When Sr2Au2Al (C2/c) is calculated with r2SCAN, the resistivity times mean free path along worst axis is 30.4 ×10⁻¹⁶ Ω m².

When Rb₂KBiBr₆ (P2₁/c, no. 14) is calculated with r²SCAN shifted to the HSE06 gap + SOC, the onset of direct absorption at 1 per μm is 3.42 eV, the calculated onset above band gap is 0.07 eV, the onset of direct absorption at 10 per μm is 3.42 eV, the direct absorption at 589 nm is 0.00 per μm and the efficiency of an ideal solar cell 0.5 μm thick by direct absorption is 1.6 %.

We ran r²SCAN+rVV10 on La₂Co₃ (P3̄m1, no. 164) and found that its reflectance (450 nm) is 54 %, its reflectance (550 nm) is 58 %, its reflectance (633 nm) is 54 % and its reflectance (650 nm) is 54 %.

When KZn(CO₃)F (P6̄c2, no. 188) is calculated with r²SCAN shifted to the HSE06 gap, the refractive index at long wavelengths is 1.56, the electronic permittivity is 2.44, the refractive index at 589 nm is 1.57, the birefringence at long wavelengths is 0.115, the birefringence at 589 nm is 0.121 and the Abbe number is 71.

We ran r²SCAN+rVV10 on C₁₆H₂₈CuN₂O₁₀S₄ (P1̄, no. 2) and found that its other spins edge below the valence band top is 1.53 eV and its other spins edge above the conduction band bottom is 0.00 eV.

We ran r²SCAN+U on NaMnF₄ (P2₁/c, no. 14) and found that its elastic constant (C44) is 43.1 GPa, its elastic constant (C55) is 24.1 GPa, its elastic constant (C66) is 43.4 GPa, its elastic constant (C15) is 5.6 GPa, its elastic constant (C25) is -11.8 GPa and its elastic constant (C35) is 3.0 GPa.

We ran r2SCAN on BaNbRuAs₂ (I4̄m2, no. 119) and found that its quadrupole coupling size (Nb) is 61.4 MHz, its highest NQR line (Nb) is 10.2 MHz, its field gradient Vzz (Ru) is 8.30 ×10²¹ V/m², its field gradient's asymmetry (Ru) is 0.00, its quadrupole coupling size (Ru) is 92.4 MHz and its highest NQR line (Ru) is 27.7 MHz.

When YWN₃ (C2/m, no. 12) is calculated with r²SCAN shifted to the HSE06 gap, the calculated onset above band gap is 0.28 eV, the onset of direct absorption at 10 per μm is 2.70 eV, the direct absorption at 589 nm is 3.7 per μm and the efficiency of an ideal solar cell 0.5 μm thick by direct absorption is 23.3 %.

We ran r²SCAN+rVV10 on LaI2Cl (Cmcm) and found that its electron mass (along a) is 2.3 m_e, its electron mass (along b) is 2.4 m_e and its electron mass (along c) is 4.0 m_e.

We ran r2SCAN on Hf₄Ru₃Ir (I4/mmm, no. 139) and found that its plasma frequency is 4.35 eV, its rms Fermi velocity is 5.55 ×10⁵ m/s, its resistivity times mean free path is 15.7 ×10⁻¹⁶ Ω m², its lowest plasma frequency is 3.77 eV, its highest plasma frequency is 4.61 eV and its resistivity times mean free path along best axis is 13.8 ×10⁻¹⁶ Ω m².

We ran r2SCAN on Pr₂InGe₂ (P4/mbm, no. 127) and found that its unscreened plasma energy of free electrons is 3.39 eV, its least unscreened plasma energy over polarisations is 3.00 eV, its lowest plasmon is 13.95 eV, its sunlight absorbed by an opaque piece is 45 %, its daylight through a 10 nm film is 20 % and its width of hyperbolic range is 0.00 eV.

When Pd2S3 (Cmcm) is calculated with r²SCAN+rVV10, the electron mass (along c) is 0.53 m_e, the electron mass (along a) is 1.1 m_e and the electron mass (along b) is 1.6 m_e.